Task: estimate the optPBE-vdW result for tetragonal NiTa8(110) surface (No. 139) (13.5 Å thin film).
Answer: density of states within about 0.2 eV of the Fermi level 1.105 states/eV per atom

Task: estimate the PBEsol+U+SOC result for brannerite Ti2UO6(010) surface (5.6 Å thin film) (remark: doubtful).
Answer: density of states within about 0.2 eV of the Fermi level 0.286 states/eV per atom

Q: What does HSE06 hybrid DFT give for monoclinic Cu3NiPt2(100) surface (No. 12) (11.7 Å thin film) (remark: doubtful: the average over energy may be far from the value at the Fermi level itself, and can even change the other way)?
A: The density of states within about 0.2 eV of the Fermi level is 0.381 states/eV per atom.

Task: estimate the DFT (PBEsol) result for monoclinic Ca2Sr5(001) surface (No. 15) (10.6 Å thin film).
Answer: density of states within about 0.2 eV of the Fermi level 1.495 states/eV per atom

Q: What does DFT (PBEsol) give for the (001) surface of Zr5Te4 (I4/m) (5.7 Å film)?
A: The density of states within about 0.2 eV of the Fermi level is 0.951 states/eV per atom.

Task: estimate the DFT (PBEsol) result for a (001)-oriented slab of Co2Zr2Sc3 (around 15 Å in thickness, indices relative to the ordered structure's axes, outermost Sc exchanged for Y).
Answer: density of states within about 0.2 eV of the Fermi level 1.284 states/eV per atom

Task: estimate the r2SCAN+SOC result for tetragonal GaAu2MgBa (No. 119).
Answer: density of states within about 0.2 eV of the Fermi level 0.467 states/eV per atom

Task: estimate the DFT-LDA result for a (10-10)-oriented slab of Nb6CN2 (around 9 Å in thickness, indices relative to the ordered structure's axes, outermost Nb exchanged for Ti).
Answer: density of states within about 0.2 eV of the Fermi level 0.527 states/eV per atom

Task: estimate the r2SCAN+rVV10 result for a two-dimensional crystal of monoclinic VMoSe2Te2 (No. 6) (2L).
Answer: density of states within about 0.2 eV of the Fermi level 0.307 states/eV per atom, spin polarisation near the Fermi level -58.08 % and largest spin moment on one atom 1.101 μB

Task: estimate the HSE06 hybrid DFT result for the (010) surface of La2Mn2CGe2 (C2/m) (4.1 Å film).
Answer: density of states within about 0.2 eV of the Fermi level 0.411 states/eV per atom, spin polarisation near the Fermi level -9.34 % and largest spin moment on one atom 3.257 μB

Q: What does DFT (PBEsol) give for cubic Ag3Pt(311) surface (No. 221) (3.6 Å thin film) (remark: doubtful)?
A: The density of states within about 0.2 eV of the Fermi level is 0.401 states/eV per atom.

Q: What does optB86b-vdW give for tetragonal FeHfGe (No. 139)?
A: The density of states within about 0.2 eV of the Fermi level is 0.606 states/eV per atom, the spin polarisation near the Fermi level is -2.89 % and the largest spin moment on one atom is 2.017 μB.